Computed values

At the r2SCAN+rVV10 level, a surface Y atom (bonded to 5 O, and to Cl of the adsorbate; 1.5 Å below the adsorbate-free surface's top heavy atom) beside reacted MoO2Cl2 (split into ClMoO2 (on O and Y) and Cl (on Y)) on surface-hydroxylated bixbyite-structured Y2O3(111) bearing 3.1 bridge-bonded OH per nm² (coverage 0.52 per nm²) (remark: other products may be lower) shows a shortest Y–O bond of 2.17 Å, a longest Y–O bond of 2.61 Å and a length of the Y-Cl bond to the adsorbed species of 2.70 Å.